Zn₂GeSiSb₃P (space group P1, triclinic)
functional: PET-OMAD-S (machine-learned potential)
formation energy per atom: -0.02 eV/atom

potassium silver fluoride KAgF₆ (space group R3̄m, rhombohedral), at p = 6 GPa
functional: LDA
remark: without LO-TO splitting
ω_max(Γ): 662 cm^-1

PtTl₂Br₅F (space group I4mm, tetragonal)
functional: GGA-PBEsol
mean atomic volume: 27.8 Å³ per atom

hafnium zirconium molybdenum nitride HfZr₃Mo₄N₄ (space group I4mm, tetragonal)
functional: r²SCAN
remark: without LO-TO splitting
ω_max(Γ): 561 cm^-1

ZrAl3-type Pd3In (space group I4/mmm), +1% biaxial strain in the (100) plane
functional: r²SCAN
mean atomic volume: 16.1 Å³ per atom

BSe (space group P3̄m1, trigonal)
functional: MACE-MPA-0+D3(BJ) (machine-learned potential)
remark: doubtful: it relaxed to a cell whose proportions differ from the given one's by over 8%
mean atomic volume: 18.2 Å³ per atom

WAl5 (space group R32)
functional: PBEsol+SOC
electronic density of states near the Fermi level (within about 0.2 eV): 0.264 states/eV per atom

Na2AuPO4 (space group I-42m)
functional: r²SCAN
lowest optical phonon frequency at Γ (imaginary shown as negative): -89.05 cm^-1
relative permittivity ε_r (electronic contribution, averaged over directions): 3.385
long-wavelength refractive index n_∞ averaged over polarisation directions: 1.840